Compound	Case	Functional	Mean Bi–O(phenolic) bond length [Å]	Average Bi–O(hydroxide) bond length [Å]	Average Bi–O distance to the coordinated water molecules [Å]	Number of H-bonds donated to outer-shell waters	Total number of HBs accepted from the outer solvating waters
[Bi(C$_{6}$H$_{4}$O$_{2}$)(OH)(H$_{2}$O)$_{2}$] dissolved in water	roughly square pyramidal, singlet, ligand bound by 2 phenolic O; ligand, in any protonation state: catecholate	B3LYP-D4/C-PCM with 12 explicit outer waters	2.245	2.169	2.615	5	6